Within r²SCAN, Zn substituting for Mg (10-fold site) in Mg12Sc (space group I4/mmm) (2.08% Zn) is found to have an electronic DOS in a window of about ±0.4 eV centered on the Fermi energy of 0.437 states/eV per atom.
A neutral Ti-site vacancy (V_Ti) (site 1 of 2) in hexagonal Ti2Ir3Rh3 (space group P-6m2) (24 atoms per supercell, pure elements as reference) was studied in GGA-PBEsol, where its E_form equals 4.7 eV.
rhombohedral Ga3AlAs4 (space group R3m) was studied in HSE06, where its computed largest eigenvalue gap in the neighborhood of the Fermi level equals 1.546 eV and its computed E_LUMO − E_HOMO equals 1.546 eV. In the lab, Ga0.75Al0.25As (alloy, F-43m) shows a band gap of 1.81 eV (film, 300 K, direct, reflectivity).
Within GGA-PBEsol, the (010) surface of monoclinic Cd2SeTe (space group Cm) (11.1 Å thick layer) is found to have an electron affinity χ of 4.2 eV.
A slab model of the (110) surface of HfTiCu (about 11 Å thick, with gold in place of the outermost copper) was studied in vdW-DF-cx, where its electron work function equals 3.7 eV.
Ba2Sr2SnS5 (space group Cm) was studied in SCAN (remark: doubtful: it includes the strain energy of another functional's geometry), where its ΔEf equals -2.0 eV atom⁻¹.
Within r²SCAN+D3(BJ), the (11-20) surface of hexagonal Sc4SnBiN2 (space group P-6m2) (5.0 Å thick layer) is found to have an electron work function of 3.4 eV.
Within GGA-PBEsol, orthorhombic Pd3AgO6 (space group Cmmm) is found to have a cell volume per atom of 11 Å³/atom.